First-principles data

a-SiO$_{2}$ (4.1 OH/nm²), reaction O-H* + HfCp(NMe2)3 → O-Hf(C5H5)(NMe2)2* + HNMe2 (HfCp(NMe2)3 = (cyclopentadienyl)tris(dimethylamido)hafnium) at a full inhibitor layer of butylphosphonic acid (bound by BuPO3H2 + OH* → PC4H10O3* + H2O; 3.4 per nm²), 1.45 nm² cell by optB88-vdW//r2SCAN+rVV10 (remark: not checked against measurements; one patch of a glass that a learned potential made; the separated products may be too high; the slab has a lower form) → ΔE, separated reactants → separated products 0.09 eV
MoSi2 (I4/mmm), free-standing 1.13 nm thick (110) film, 5 atomic layers, with 5.6 F atoms/nm² adsorbed in an ordered layer on the top face by r2SCAN meta-GGA (remark: not checked against measurements) → [E(slab + n F) − E(slab) − (n/2) E(F$_{2}$)]/n without ZPE -3.75 eV
GaP (F$\bar{4}$3m, no. 216), cleavage fracture on (110) planes, cut between atomic planes 1.93 Å apart, with Ga and P outermost on both sides by PBEsol on rescaled r2SCAN geometries (remark: not checked against measurements) → Griffith work of fracture after relaxation in a 1×1 in-plane cell (both fracture surfaces together) 1.778 J/m², unrelaxed work of separation (both surfaces combined) 2.86 J/m², σ$_{max}$ of the rigid traction–separation curve (estimated at the r²SCAN peak position) 19.3 GPa
ReSiZr (P$\bar{6}$2m, no. 189), r2SCAN structure by LAK + Boltzmann transport with a constant mean free path (remark: not checked against measurements) → Δρ$_{⊥}$/ρ$_{0}$ (orbital, averaged over three axes, Bλ = 100 T·nm) 1.2 %, Δρ$_{⊥}$/ρ$_{0}$ (orbital, averaged over three axes, Bλ = 1000 T·nm) 29 %, longitudinal orbital magnetoresistance Δρ/ρ at Bℓ = 100 T nm, averaged over three axes 0.63 %, longitudinal orbital magnetoresistance Δρ/ρ at Bℓ = 1000 T nm, averaged over three axes 8.6 %
the aqueous equilibrium [Ba(H2O)9]²⁺ + HO2⁻ ⇌ [Ba(HO2)(H2O)8]⁺ + H2O, ligand, in any protonation state: peroxide by LC-ωPBE-D3(BJ)/SMD//B3LYP-D4 with no outer waters (remark: the same calculation in ωB97M-V/SMD missed its lab check; the method's mean absolute error on like measurements is 8.8 log units) → binding constant expressed as log10 K at 25 °C 2.5
β-Si3N4(0001) with 6.0 NH2 and 6.0 NH per nm², after adsorbing 4.0 HCl per nm², removal of one surface atom as NH3(g), 1.50 nm² cell by r2SCAN+rVV10 (remark: not checked against measurements; an upper bound) → removal energy at the easiest site found, with any ligands taken from the surface 0.62 eV
Si-terminated TaSi$_{2}$(10$\bar{1}$2) with an adlayer of (CH$_{3}$)$_{3}$CN, 2.04 nm² cell by rev-vdW-DF2 → eΦ at an adsorbate coverage of 0.5 per nm² 4.61 eV, mean Bader partial charge summed over each adsorbate, at 0.5 adsorbates per square nanometer -1.30 e, eΦ at an adsorbate coverage of 1.0 per nm² 4.31 eV, mean Bader partial charge summed over each adsorbate, at 1.0 adsorbates per square nanometer -1.31 e, eΦ at an adsorbate coverage of 1.5 per nm² 4.12 eV, mean Bader partial charge summed over each adsorbate, at 1.5 adsorbates per square nanometer -1.27 e
sapphire (Al$_{2}$O$_{3}$), carbon dopant on an oxygen site paired with hydrogen in an interstitial position, charge +1, atom: O with 1 C at 1.71 Å and 3 Al at 1.84 to 2.04 Å, 1.7 Å from the defect by HSE06 ΔSCF on r2SCAN geometries (remark: such values missed their lab check) → change in oxygen 1s binding energy from its perfect-crystal value 1.38 eV
In-Ga-Zn oxide (amorphous, 3:1:1 metal atomic ratio), O atom (neighbours In at 2.01 Å (which has 5 O), In at 2.08 Å (6 O), In at 2.16 Å (5 O); 2.69 Å from the defect) at an O vacancy (charge +2; the missing O was bonded to 2 In and 2 Zn; nearest metals Zn at 2.2 Å, In at 2.4 Å, In at 2.5 Å, Zn at 2.7 Å and Ga at 3.4 Å) by HSE06 ΔSCF on r2SCAN geometries (remark: not checked against measurements; a learned potential made the glass; without the cell's charged background, about 0.2 eV higher per unit of positive charge) → O 1s XPS binding energy shift vs. the mean over O atoms in the defect-free film -0.18 eV
cubic rocksalt (B1) Ga$_{0.75}$Sc$_{0.25}$N with 2.08% indium substitution on the cation sublattice, stress-free, one quasi-random Ga35Sc12InN48 cell by r2SCAN meta-GGA (remark: not checked against measurements) → cell parameter a 4.309 angstrom
amorphous InGaZnO4 (cooled at 3 K/ps), O atom (of a hydroxyl; neighbours In at 2.12 Å (which has 6 O), In at 2.14 Å (6 O); H at 0.980 Å; 0.98 Å from the defect) at interstitial H (charge +1; as a hydroxyl; nearest metals Ga at 2.5 Å, Ga at 2.5 Å, In at 2.7 Å, In at 2.7 Å and In at 3.0 Å), 1 eV broadening, energy scale calibrated to ZnO's measured peak by r2SCAN with a full core hole (remark: such values missed their lab check; a learned potential made the glass) → onset energy of the oxygen K-edge NEXAFS spectrum at the 0.25 Mb level 533.59 eV, O K-edge XAS intensity-weighted average energy (IWAE, 528–548 eV) 539.40 eV, photon energy of the 1st of 2 absorption maxima at the oxygen K edge 535.4 eV, hν at the 2nd of 2 O K-edge absorption maxima 538.3 eV
the reaction SiHOH* → SiOH* + H* on Si-terminated tetragonal WSi2(112) by rev-vdW-DF2 (remark: not checked against measurements) → ΔE$_{rxn}$ (species adsorbed separately) -0.13 eV
gaseous RuF by r2SCAN-D4//PBE0-D3(BJ) (remark: spin-orbit coupling is treated only roughly) → energy of the sextet relative to the quartet 16.1 kJ/mol, broken-symmetry (BS) doublet energy referenced to the quartet 55.8 kJ/mol
Si0.5Ge0.5(100)-(2×1), with one F on each dimer atom, etch step (*Ge)SiF3 + HF(g) → *GeH + SiF4(g) (HF breaking the last Si-Ge back bond; once the site has reacted with 2 F2), at a site where one Si atom starts bonded to F at 1.56, F at 1.59, F at 1.59, Ge at 2.36 Å, 1.22 nm² cell by r2SCAN+rVV10 (remark: one random arrangement of the alloy; other bonds change too; the saddle covers only a later part of the step) → zero-point vibrational energy correction to the reaction barrier from the path's starting geometry -0.10 eV, ΔZPE of the transition state relative to the separated reactants 0.00 eV
bare Co(0001), ordered monolayer of the thiol C11H24S (R-SH → RS* + ½ H2, R = undecyl), 4.76 molecules per nm², 1 per cell by r2SCAN+rVV10 on rev-vdW-DF2 geometries (remark: this kind of calculation missed its lab check; such changes were mostly too negative) → coating-induced work function change -1.89 eV
gas-phase reaction HfCpCl3 + cyclo[NHSiH2NHSiH2] → Hf(cyclo[NSiH2NHSiH2])Cl3 + CpH, second reactant: a molecular model of a silazane ring of two Si; surface modeled: silicon nitride by transition-state theory with Eckart tunneling on PBE0-D3(BJ)//ωB97X-D3(BJ) (remark: not checked against measurements; a structure keeps a stray imaginary mode) → log₁₀[k$_{∞}$(100 °C)/(cm³ molec⁻¹ s⁻¹)] -29.2, log₁₀[k$_{∞}$(200 °C)/(cm³ molec⁻¹ s⁻¹)] -26.4, log₁₀[k$_{∞}$(300 °C)/(cm³ molec⁻¹ s⁻¹)] -24.6, log₁₀[k$_{∞}$(400 °C)/(cm³ molec⁻¹ s⁻¹)] -23.2
the gas-phase silylation NbF5 + Si2H6 → Nb(SiH3)F4 + SiH3F by PW6B95-D3(BJ)//ωB97X-D3(BJ) (remark: not checked against measurements; part of the path wasn't followed, so the barrier may be higher) → enthalpy barrier at 298 K for the singlet channel relative to the free reactants 78.7 kJ/mol
Ge-O bond rupture in the SiGe-oxide model cluster Ge(OH)$_{3}$-OSiH$_{3}$ by the Cl⁻ anion in aqueous media, 3 further explicit waters, etchant at 1 mol/L, associative path by PBE0-D3(BJ)/SMD//B3LYP-D4 (remark: this method missed its lab check) → free energy of activation ΔG$_{act}$ (25 °C, max. rise from reactants or any prior minimum) 76.4 kJ/mol, base-10 logarithm of the per-bond Eyring rate in s⁻¹ at 25 °C and an etchant concentration of 1 mol L⁻¹ -0.6
F⁻-induced Si–Ge bond scission in the SiGe model cluster SiH$_{2}$(GeH$_{3}$)-GeH$_{3}$ in water, 3 further explicit waters, etchant at 1 mol/L, associative path by ωB97M-V/SMD//B3LYP-D4 (remark: this method missed its lab check; ωB97M-V's barriers for Ge and SiGe are far above those from measured etch rates) → contribution of the gas-phase electronic energy to Δ‡G at T = 25 °C -51.7 kJ/mol, solvation contribution to the Gibbs free energy of activation (implicit solvent, 25 °C) 77.4 kJ/mol, ZPE correction to the activation free energy at 25 °C -4.6 kJ/mol, thermal correction to ΔH‡ at 25 °C (ZPE not included) -1.3 kJ/mol, contribution of the entropy of activation to ΔG‡ at 25 °C (−TΔS‡) 57.8 kJ/mol
aqueous reaction with reactants CH$_{3}$C(O)OOH and GeH(SiH$_{3}$)$_{3}$ and products CH$_{3}$COOH and GeH(SiH$_{3}$)$_{2}$(OSiH$_{3}$), undissociated molecules at 1 mol/L in pure water, no explicit solvent by r2SCAN-D4/SMD//B3LYP-D4 (remark: checked against only a few measurements) → reaction free energy at 25 °C -394.1 kJ/mol
gaseous iPrOH, name: isopropanol by ωB97M-V//ωB97X-D3(BJ) → VIE 10.37 eV, adiabatic ionization energy (AIE) 9.84 eV
bare TiN(100) vs. a-Al$_{2}$O$_{3}$, σ(OH) = 7.2 nm⁻², initial uptake of MoO2Cl2 after the inhibitor butyltrihydroxysilane (100 Pa; a full layer wherever it stays), precursor at 10 Pa by transition-state theory on r2SCAN+rVV10 (no better than guessing on published processes) (remark: this method missed its lab check on sticking probabilities; first steps on ideal surfaces, not a film's selectivity; one patch of a glass that a learned potential made; the limits are for a further step that takes 1 s or no time; the slab has a lower form; this approach missed its lab check on selectivity; uptake on Al2O3 may be too high; uptake on TiN(100) is rough) → lower bound on log₁₀(r_TiN(100)/r_Al$_{2}$O$_{3}$) at 250 °C -31.2, lower bound on log₁₀(r_TiN(100)/r_Al$_{2}$O$_{3}$) at 400 °C -27.6, log10 of the TiN(100)/Al$_{2}$O$_{3}$ uptake rate ratio, upper limit, at 250 °C -19.9, log10 of the TiN(100)/Al$_{2}$O$_{3}$ uptake rate ratio, upper limit, at 400 °C -15.9
gaseous RhHF2 by PBE0-D3(BJ) → open-shell broken-symmetry singlet energy relative to the triplet 30.8 kJ/mol
wurtzite Al0.75Sc0.25N with Ga on 33.3% of the cation sites, stress-free, one quasi-random Al20Ga16Sc12N48 cell by DFT (PBEsol) (remark: the same calculation in r2SCAN+rVV10 missed its lab check) → ε$_{∞}$ perpendicular to c 5.60, out-of-plane optical dielectric constant (parallel to c) 5.83
Cu (Fm-3m), P trapped at a vacancy by r2SCAN+rVV10 on rescaled r2SCAN geometries (remark: not checked against measurements) → common logarithm of the vacancy content per matrix atom that puts half of the P in P–vacancy complexes at 100 °C -50.7, common logarithm of the vacancy content per matrix atom that puts half of the P in P–vacancy complexes at 400 °C -28.0, common logarithm of the vacancy content per matrix atom that puts half of the P in P–vacancy complexes at 800 °C -17.5
In-Ga-Zn oxide (amorphous, 1:3:2 metal atomic ratio), O atom (bonded to 2 Ga and 1 Zn; to 3 Ga and 1 Zn without the defect; 2.90 Å from the defect) at interstitial H (charge -1; as a hydroxyl; nearest metals Zn at 2.2 Å, Ga at 2.5 Å, Ga at 2.7 Å, In at 2.8 Å and Ga at 3.0 Å) by r2SCAN meta-GGA (remark: not checked against measurements; a learned potential made the glass; it may ionize in a larger cell; metals trap two of the electrons, and in HSE06 such forms are almost never as stable as charge +1; includes a lasting rearrangement of the glass; without the cell's charged background, about 0.2 eV higher per unit of positive charge; with the core hole its sign may differ) → O 1s BE shift (initial state only) vs. mean O BE of the defect-free film 0.51 eV, defect-induced initial-state shift in the O 1s binding energy of the same atom -0.33 eV
In-Ga-Zn oxide (amorphous, 2:1:1 metal atomic ratio), Ga atom (bonded to 4 O at 1.85 to 1.97 Å), defect-free, quenched sample 7 by HSE06 on r2SCAN geometries (remark: such values missed their lab check; a learned potential made the glass) → nuclear quadrupole coupling constant C_Q of ⁷¹Ga 30.1 MHz
bare Mo(110) slab, reaction Ru(EtCp)2 → Ru(EtCp)* + EtCp* (Ru(EtCp)2 = bis(ethylcyclopentadienyl)ruthenium) at a full inhibitor layer of pyridine (bound by pyridine → C5H4N* + ½ H2; 4.6 per nm²), 1.54 nm² cell, gas at 10 Pa by transition-state theory on r2SCAN+rVV10 (remark: not checked against measurements; from a constrained structure, not a true saddle; the final products' energy is unknown; with estimated vibrations) → log10 of the site-normalized net reaction rate in s⁻¹ at 150 °C, with competing channels neglected -74.8, log10 of the site-normalized net reaction rate in s⁻¹ at 250 °C, with competing channels neglected -60.8, log10 of the site-normalized net reaction rate in s⁻¹ at 350 °C, with competing channels neglected -51.2
β-Ga$_{2}$O$_{3}$ (C2/m, no. 12), magnesium dopant on a gallium site, charge +1, spin 1, on the Ga site with 6 O at a mean 2.00 Å, about C1 symmetry, nucleus: Mg with 6 O at 1.99 to 2.15 Å, part of the defect, 2.15 Å from the atom with the most spin by PBEsol on HSE06 geometries (remark: the isotropic part lacks core polarization) → isotropic HFCC of magnesium-25 1.44 MHz, b(²⁵Mg) = (A∥ − a)/2 0.07 MHz
amorphous InGaO_x (In/Ga = 1/1), O atom (bonded to 1 In and 3 Ga; 2.39 Å from the defect) at an O vacancy holding one H (charge +1; as H on metal; the missing O was bonded to 2 In and 2 Ga; nearest metals In at 2.2 Å, Ga at 2.4 Å, Ga at 2.4 Å, In at 2.8 Å and Ga at 3.4 Å) by LAK on r2SCAN geometries (remark: such values missed their lab check; a learned potential made the glass; the sign means little, as η is near 1) → nuclear quadrupole coupling constant C_Q of ¹⁷O 4.40 MHz
gaseous SiH2=NH, name: silanimine by CCSD(T)//ωB97X-D3(BJ) → VIE 9.98 eV, adiabatic ionization energy (AIE) 9.24 eV, adiabatic electron affinity EA_ad 0.39 eV
otherwise H-terminated Si(001)-(2×1) with rebonded SB steps, reaction Ge2H6(g) → GeH3* + GeH3* (dissociative adsorption) at the two atoms of the upper terrace's last dimer (bare Si and bare Si), 4.73 nm² cell by HSE06-D3(BJ)//r2SCAN+rVV10 with a ωB97M-V cluster correction (remark: r2SCAN+rVV10 missed its lab check on barriers; other bonds change too; the product isn't quite the equation's) → reverse reaction barrier 1.67 eV